Q: What does harmonic transition-state theory on RPBE//rev-vdW-DF2 give for the reaction SiH2I* → SiH2* + I* on Mo(321) (remark: the saddle is mainly another motion than the bond's breaking)?
A: The log10 of the forward rate constant in s⁻¹ at 200 °C is 9.5, the log10 of the forward rate constant in s⁻¹ at 300 °C is 10.0, the log10 of the forward rate constant in s⁻¹ at 400 °C is 10.4 and the log10 of the site-normalized backward rate constant in s⁻¹ at unit coverages, 300 °C is -5.9.